Computed values

Within r²SCAN, chlorine interstitial in low-density a-InGaZnO₄ with a density of 5.24 g cm⁻³ (charge -1, as a chloride ion, with Cl bonded to Zn at 2.31 Å, Zn at 2.36 Å) (remark: a learned potential made the glass) is found to have a highest harmonic wavenumber of the defect's atoms, with the host held of 264 cm-1 and a Bader charge of that Cl of -0.66 e. interstitial chlorine in amorphous indium zinc oxide (In:Zn = 1:2) (charge -1, as a chloride ion, with Cl bonded to Zn at 2.26 Å, Zn at 2.58 Å) was studied in r²SCAN (remark: a learned potential made the glass), where its highest harmonic wavenumber of the defect's atoms, with the host held equals 291 cm-1 and its Bader charge of that Cl equals -0.69 e.